According to r2SCAN+rVV10, an F atom (bonded to Hf) of intact adsorbed HfF4 on adsorbate-free Mo (110) facet (adsorption density 0.89 nm⁻²) has a bond length d(F-Hf) of 1.90 Å and a height z (z = 0 at the top heavy atom of the adsorbate-free surface) of 3.9 Å.
According to ωB97M-V//ωB97X-D3(BJ), the gas-phase dissociative ionization e⁻ + PO(OMe)2 → PO(OMe) + OCH3⁺ (rearranged) + 2 e⁻ (remark: not checked against measurements) has a minimum energy thermochemically required for the reaction at 0 K of 8.88 eV.
At the r2SCAN-D4//ωB97X-D3(BJ) level, the gas-phase dissociative ionization e⁻ + ZnEt(OtBu) → ZnEt + OtBu⁺ (rearranged) + 2 e⁻ (remark: not checked against measurements) shows a minimum energy thermochemically required for the reaction at 0 K of 9.55 eV.
According to HSE06 on r2SCAN+rVV10 geometries, antipolar orthorhombic (Pbca) HfO2 with Mg on 3.12% of the cation sites and compensating vacancies on 1.56% of the O sites (clamped to the polar phase's (111) plane at 0% biaxial strain, in its own lowest orientation, one quasi-random Hf31MgO63 cell) (remark: not checked against measurements) has a highest occupied state relative to that of the polar Pca2_1 film (anion alignment) of -0.09 eV and a CBM relative to the polar Pca21 film's CBM, anion-aligned of 0.01 eV.
According to DFT (PBEsol), scandium-doped HfO₂ in the polar Pca2_1 phase, Sc on 12.5% of cation sites with compensating V_O on 3.12% of O sites ((111) film, equibiaxial strain 0%, one SQS realization, cell contents Hf₂₈Sc₄O₆₂) (remark: not checked against measurements) has an average clamped static dielectric constant of 22.7, a κ along the surface normal of the film (static, fixed strain) of 22.4, an ε∞ (mean) of 5.07, a static dielectric constant along the long a axis at fixed strain of 20.4, a strain-clamped static dielectric constant εbb of 23.2 and a static dielectric constant along the polar c axis at fixed strain of 24.6.
At the r2SCAN+rVV10 level, monoclinic (P21/c) Hf0.5Zr0.5O2 with Be on 6.25% of the cation sites and compensating vacancies on 3.12% of the O sites (stress-free, one quasi-random Hf15Zr15Be2O62 cell) shows an effective coordination number of oxygen of 3.1 and an average length of bonds to O of 2.074 Å.
According to HSE06 ΔSCF on r2SCAN geometries, As on N's site next to interstitial H in wurtzite GaN in P63mc (charge -1, atom: As with 4 Ga at 2.26 to 2.30 Å, part of the defect) (remark: such values missed their lab check) has an As 3d BE shift referenced to the arsenic-on-gallium defect with charge +2 of -5.60 eV.
According to PW6B95-D3(BJ)//ωB97X-D3(BJ), the gas-phase ligand exchange MoO2Cl2 + SiH(CH3)3 → MoH(O)2Cl + SiCl(CH3)3 (remark: not checked against measurements) has a heat of reaction ΔH at 298 K of 16.5 kJ mol⁻¹.
According to r2SCAN meta-GGA, an O atom (neighbours Ga at 1.83 Å (which has 4 O), Ga at 1.91 Å (3 O), Ga at 1.92 Å (4 O); 2.87 Å from the defect) at an O vacancy (charge +1; the missing O was bonded to 2 Ga and 1 Zn; nearest metals Ga at 1.6 Å, Zn at 2.6 Å, Ga at 2.7 Å, Ga at 2.9 Å and Ga at 3.1 Å) in amorphous multicomponent oxide with In, Ga and Zn cations in a mole ratio of 1:2:1 (remark: not checked against measurements; a learned potential made the glass; this form is never the stable one in HSE06) has an A_iso(¹⁷O) of -82.0 MHz, a principal ¹⁷O HFCC (smallest in magnitude) of -72.0 MHz, an intermediate-magnitude ¹⁷O A-tensor principal component of -72.0 MHz and a largest-magnitude ¹⁷O A-tensor principal component of -101 MHz.
According to rev-vdW-DF2, a lone tungsten adatom on monolayer MoTe₂ (unreacted on the surface) (remark: the same calculation in r2SCAN+rVV10 missed its lab check; an atom lies within the surface; rests on an intact structure that is metastable against reacting with the surface) has an energy gain on adsorption of an isolated atom, E(slab) + E(free atom) − E(adatom/slab) of 5.34 eV.
According to LAK on r2SCAN geometries, an O atom (bonded to 1 In and 3 Zn; 3.83 Å from the defect) at an O vacancy (charge +2; the missing O was bonded to 1 In and 3 Zn; nearest metals Zn at 2.0 Å, Zn at 2.3 Å, In at 2.6 Å, Zn at 2.7 Å and Zn at 3.3 Å) in non-crystalline In-Zn oxide of metal composition In:Zn = 1:3 (remark: such values missed their lab check; a learned potential made the glass) has an oxygen-17 quadrupolar coupling C_Q of -1.02 MHz.
At the r2SCAN on r2SCAN+rVV10 geometries level, a surface O atom (bonded to 5 Al; 2.2 Å below the adsorbate-free surface's top heavy atom) beside reacted Ta(NMe2)5 (split into C8H24N4Ta (on Al and O) and C2H6N (on Al)) on pristine α-Al₂O₃(0001) (adsorption density 0.73 nm⁻²) (remark: other products may be lower) shows a Bader charge on O in the ground state of -1.70 e and a final-state Bader charge of O, including the core-hole charge of -0.99 e.